Simulation summary

We ran DFT-r2SCAN on MnAg2Sn [Fm-3m] and found that its volume is 18 Å³ per atom.

Experimentally, Ta (bcc, Im-3m) has a bulk modulus of 200 GPa. When Ta [Fd-3m] is calculated with BLYP, the bulk modulus is 189 GPa.